Co on Ti's site in anatase TiO2 (I41/amd) (charge 0, spin 1/2, about C2v symmetry) was studied in DD-PBE0 on HSE06 geometries (remark: a lower, rearranged state exists), where its total spin-up minus spin-down population of the Co atoms equals 0.85 electrons, its total spin-up minus spin-down population of the O atoms equals 0.15 electrons and its total spin-up minus spin-down population of the Ti atoms equals 0.00 electrons.